Be₃La₄Si₂Sb₆ (No. 115) by the learned potential PET-MAD, at its own relaxed structure and not DFT's => V (MLIP-relaxed) 24.47 A^3/atom, formation energy from geometry optimization with a machine learning interatomic potential alone -0.727 eV per atom, MLIP E_hull (MLIP-relaxed structure) 95 meV atom⁻¹
intermetallic KMgPd₂Zn₂ (No. 65) by a learned potential, which relaxed it where DFT didn't => V (MLIP-relaxed) 19.87 A^3/atom, formation energy from geometry optimization with a machine learning interatomic potential alone -0.333 eV per atom, MLIP E_hull (MLIP-relaxed structure) 175 meV atom⁻¹
barium platinum oxide BaPt₂O₄ (No. 2) by a learned potential, which relaxed it where DFT didn't => V (MLIP-relaxed) 15.05 A^3/atom, formation energy from geometry optimization with a machine learning interatomic potential alone -1.196 eV per atom, MLIP E_hull (MLIP-relaxed structure) 191 meV atom⁻¹
Tl₆GeAsO₈ (No. 143) by the learned potential PET-MAD, at its own relaxed structure and not DFT's => V (MLIP-relaxed) 20.25 A^3/atom, formation energy from geometry optimization with a machine learning interatomic potential alone -1.146 eV per atom, MLIP E_hull (MLIP-relaxed structure) 49 meV atom⁻¹